Calculated properties

We ran the Bethe-Salpeter equation for an X-ray absorption spectrum (on r2SCAN's bands) on K2Na3SiP3 (space group Pnma, No. 62) (remark: at one of P's 3 sites) and found that its σ_abs at the first P K-edge XAS peak (BSE) is 0.16 Mb.

When Mg2Sn2AsP3 (space group C2) is calculated with the Bethe-Salpeter equation for an X-ray absorption spectrum (on r2SCAN's bands) (remark: at one of P's 2 sites), the σ_abs at the first P K-edge XAS peak (BSE) is 0.25 Mb.